Calculated properties

Task: estimate the DFT code (LDA, rigid bands) result for the 1.5% tensile-strained CH3/Ge2/H slab at a sheet hole concentration of 8 × 10^12 cm^-2.
Answer: ΔEg (Stark) 4 meV, applied gate voltage -0.130 V and capacitance-equivalent oxide thickness 1.70 nm

Task: estimate the r²SCAN result for the F/Ge1Si1/H stack (1.2% tensile strain, 1.5E13 electrons/cm²).
Answer: ΔEg (Stark) 31 meV

Q: What does VASP (PBE, rigid bands) give for CN|Ge4|H with 5×10¹² electrons per cm²?
A: The ΔEg (Stark) is -9 meV, the applied gate voltage is -3.00 V and the capacitance-equivalent oxide thickness is 2.19 nm.

Task: estimate the DFT code (LDA, rigid bands) result for a 0.35% tensile-strained H/Ge2Si2Ge2/H film with a sheet electron concentration of 15×10¹² cm⁻².
Answer: ΔEg (Stark) -81 meV